First-principles data

- rhombohedral ordered Ca0.5Sr0.5F (R-3m): DFT (PBEsol) (remark: without LO-TO splitting) highest zone-center phonon frequency 291 cm-1
- rhombohedral Zr2CO (R-3m): DFT (PBEsol) (remark: without LO-TO splitting) highest zone-center phonon frequency 640 cm-1
- trigonal WV3S6Te2 (P3m1): r²SCAN+rVV10 (remark: without LO-TO splitting) highest zone-center phonon frequency 417 cm-1
- Ni2AuZn3 (P4/mmm): MACE-MPA-0 (machine-learned potential) (remark: doubtful: it relaxed to a cell whose proportions differ from the given one's by over 8%; without LO-TO splitting) highest zone-center phonon frequency 205 cm-1
- tetragonal AuGaI4 (I-4): DFT (PBEsol) (remark: without LO-TO splitting) highest zone-center phonon frequency 210 cm-1
- rhombohedral YTeF (R-3m): DFT (PBEsol) (remark: without LO-TO splitting) highest zone-center phonon frequency 408 cm-1
- orthorhombic ordered Ge0.25Sn0.625Si0.125 (Cmm2), (001) in-plane biaxial strain of -3%: DFT (r2SCAN) (remark: without LO-TO splitting) highest zone-center phonon frequency 359 cm-1
- monoclinic Ba2MgIn3 (Cm): DFT (r2SCAN) (remark: without LO-TO splitting) highest zone-center phonon frequency 214 cm-1
- orthorhombic In3GaP3As (Amm2): DFT (PBEsol) (remark: without LO-TO splitting) highest zone-center phonon frequency 331 cm-1
- hexagonal Ba2Zn2SiPb (P-6m2), +2.25% [1-100]/[11-20] shear strain: DFT (r2SCAN) (remark: without LO-TO splitting) highest zone-center phonon frequency 226 cm-1
- cubic SrPbFeTaO6 (F-43m): DFT (r2SCAN) (remark: not the ground state; without LO-TO splitting) highest zone-center phonon frequency 846 cm-1
- Ag7Si (Fm-3m): MACE-MPA-0 (machine-learned potential) (remark: without LO-TO splitting) highest zone-center phonon frequency 160 cm-1